Q: What does r2SCAN give for rhombohedral BiRhO<sub>3</sub> (No. 161) (calculated at 600 K)?
A: The κ<sub>lat</sub> is 4.6 W/m-K, the isotopically pure κ<sub>ph</sub> is 4.6 W/m-K, the lattice thermal conductivity including grain-boundary scattering (100 nm grains) is 3.2 W/m-K, the lattice heat diffusivity is 1.5 mm²/s, the volumetric heat capacity at constant volume is 3.15 MJ/(m³ K) and the anharmonic phonon linewidth as a percentage of phonon frequency (weighted by heat capacity) is 4.3.